Simulation summary

Compound & Space group & Case & Functional & Remark & Result \\
\hline
NiSi$_{2}$P$_{3}$ & Imm2, No. 44 & geometry optimized at the r²SCAN level, axis convention a < c < b & LAK & - & product ρλ of resistivity and mean free path (constant mean free path, along a) 18.3 ×10⁻¹⁶ Ω m²; product ρλ of resistivity and mean free path (constant mean free path, along b) 78.2 ×10⁻¹⁶ Ω m²; product ρλ of resistivity and mean free path (constant mean free path, along c) 79.5 ×10⁻¹⁶ Ω m²; product ρλ of resistivity and mean free path (constant mean free path, from the conductivity's mean over directions) 37.5 ×10⁻¹⁶ Ω m² \\
FeB-type HfSi & - & crystal structure from r²SCAN, cell edges b, c, a in order of increasing length & r2SCAN with spin–orbit coupling & - & product ρλ of resistivity and mean free path (constant mean free path, along a) 39.7 ×10⁻¹⁶ Ω m²; product ρλ of resistivity and mean free path (constant mean free path, along b) 35.2 ×10⁻¹⁶ Ω m²; product ρλ of resistivity and mean free path (constant mean free path, along c) 47.7 ×10⁻¹⁶ Ω m²; product ρλ of resistivity and mean free path (constant mean free path, from the conductivity's mean over directions) 40.2 ×10⁻¹⁶ Ω m² \\
ZrIrSn & P-62c, No. 190 & at the r2SCAN equilibrium geometry & r2SCAN & - & product ρλ of resistivity and mean free path (constant mean free path, along a) 80.3 ×10⁻¹⁶ Ω m²; product ρλ of resistivity and mean free path (constant mean free path, along c) 18.3 ×10⁻¹⁶ Ω m²; product ρλ of resistivity and mean free path (constant mean free path, from the conductivity's mean over directions) 37.7 ×10⁻¹⁶ Ω m² \\
SrNi2Al9 & P6/mmm & r2SCAN structure & HSE06 & - & product ρλ of resistivity and mean free path (constant mean free path, along a) 22.4 ×10⁻¹⁶ Ω m²; product ρλ of resistivity and mean free path (constant mean free path, along c) 16.0 ×10⁻¹⁶ Ω m²; product ρλ of resistivity and mean free path (constant mean free path, from the conductivity's mean over directions) 19.7 ×10⁻¹⁶ Ω m² \\
B2 MgTl & Pm-3m & r2SCAN structure & r2SCAN & - & product ρλ of resistivity and mean free path (constant mean free path) 8.84 ×10⁻¹⁶ Ω m² \\
Y$_{3}$Rh$_{3}$Ga$_{8}$ & Immm, No. 71 & r2SCAN-relaxed structure, a < b < c & HSE06 & - & product ρλ of resistivity and mean free path (constant mean free path, along a) 17.1 ×10⁻¹⁶ Ω m²; product ρλ of resistivity and mean free path (constant mean free path, along b) 17.6 ×10⁻¹⁶ Ω m²; product ρλ of resistivity and mean free path (constant mean free path, along c) 33.1 ×10⁻¹⁶ Ω m²; product ρλ of resistivity and mean free path (constant mean free path, from the conductivity's mean over directions) 20.6 ×10⁻¹⁶ Ω m² \\
L12 ScRh$_{3}$ & - & - & r2SCAN with spin–orbit coupling & not checked against measurements & product ρλ of resistivity and mean free path (constant mean free path) 7.59 ×10⁻¹⁶ Ω m² \\
tetragonal YSi$_{2}$ & - & at the r2SCAN equilibrium geometry & r2SCAN & - & product ρλ of resistivity and mean free path (constant mean free path, along a) 13.7 ×10⁻¹⁶ Ω m²; product ρλ of resistivity and mean free path (constant mean free path, along c) 10.3 ×10⁻¹⁶ Ω m²; product ρλ of resistivity and mean free path (constant mean free path, from the conductivity's mean over directions) 12.4 ×10⁻¹⁶ Ω m² \\
Cs$_{4}$Au$_{7}$Sn$_{2}$ & R-3m, No. 166 & at the r2SCAN equilibrium geometry & HSE06 & - & product ρλ of resistivity and mean free path (constant mean free path, along a) 71.5 ×10⁻¹⁶ Ω m²; product ρλ of resistivity and mean free path (constant mean free path, along c) 34.4 ×10⁻¹⁶ Ω m²; product ρλ of resistivity and mean free path (constant mean free path, from the conductivity's mean over directions) 52.6 ×10⁻¹⁶ Ω m² \\
Lu$_{5}$Ir$_{3}$ & P6$_{3}$/mcm, No. 193 & at the r2SCAN equilibrium geometry & PBEsol & - & product ρλ of resistivity and mean free path (constant mean free path, along a) 27.8 ×10⁻¹⁶ Ω m²; product ρλ of resistivity and mean free path (constant mean free path, along c) 26.8 ×10⁻¹⁶ Ω m²; product ρλ of resistivity and mean free path (constant mean free path, from the conductivity's mean over directions) 27.5 ×10⁻¹⁶ Ω m² \\
B20 PtAl & P213 & - & r2SCAN with spin–orbit coupling & not checked against measurements & product ρλ of resistivity and mean free path (constant mean free path) 39.2 ×10⁻¹⁶ Ω m² \\
L12 Cu$_{3}$Au & Pm-3m, No. 221 & - & PBEsol & not checked against measurements & product ρλ of resistivity and mean free path (constant mean free path) 9.50 ×10⁻¹⁶ Ω m² \\
B19 Mg$_{0.5}$Cd$_{0.5}$ & - & r2SCAN-relaxed structure, b < a < c & LAK & - & product ρλ of resistivity and mean free path (constant mean free path, along a) 13.5 ×10⁻¹⁶ Ω m²; product ρλ of resistivity and mean free path (constant mean free path, along b) 11.7 ×10⁻¹⁶ Ω m²; product ρλ of resistivity and mean free path (constant mean free path, along c) 15.3 ×10⁻¹⁶ Ω m²; product ρλ of resistivity and mean free path (constant mean free path, from the conductivity's mean over directions) 13.4 ×10⁻¹⁶ Ω m² \\
MgCu4In & F-43m & r2SCAN structure & r2SCAN & - & product ρλ of resistivity and mean free path (constant mean free path) 8.60 ×10⁻¹⁶ Ω m² \\
AuCu3-type LuGa$_{3}$ & - & - & LAK & not checked against measurements & product ρλ of resistivity and mean free path (constant mean free path) 9.22 ×10⁻¹⁶ Ω m² \\
LaIr4B4 & P42/n & r2SCAN structure & r2SCAN & - & product ρλ of resistivity and mean free path (constant mean free path, along a) 54.2 ×10⁻¹⁶ Ω m²; product ρλ of resistivity and mean free path (constant mean free path, along c) 15.7 ×10⁻¹⁶ Ω m²; product ρλ of resistivity and mean free path (constant mean free path, from the conductivity's mean over directions) 29.8 ×10⁻¹⁶ Ω m² \\